formula; case; theory; remark; work of cleaving inside the Ir, leaving its interfacial layer attached [J/m²]
the coherent interface of Ir(111) with Ru(0001); matched at 1:1 surface cells, rotated by 0°, Ru strained by 0.5% and 0.5%; RPBE; "not checked against measurements; an idealized interface"; 3.92